a C dangling bond (backed by three Si) near the interface of SiO2 on the polar faces of 4H-SiC (model 4) (0.8 Å into the 4H-SiC from interface 2, the C face, (000-1), of 4H-SiC against SiO2, total charge 0, reaction: C• + H2 → C-H + H) was studied in LC-ωPBE (remark: one path at one site in one model; the products have a lower arrangement; the same calculation in HSE06 missed its lab check), where its final-state energy on the reaction path, measured from the unreacted neutral dangling bond and isolated H₂ equals 0.51 eV.
Within r2SCAN+rVV10, a near-interface Si dangling bond with three N back-bonds at Si₃N₄ on both polar faces of Al₀.₂₅Ga₀.₇₅N (1.0 Å into the amorphous Si3N4 from interface 2, the N face, (000-1), of Al0.25Ga0.75N against Si3N4, total charge 0, reaction: Si• + H2 → Si-H + H) (remark: one path at one site in one model; the products have a lower arrangement; not checked against measurements) is found to have a final-state energy on the reaction path, measured from the unreacted neutral dangling bond and isolated H₂ of 0.43 eV.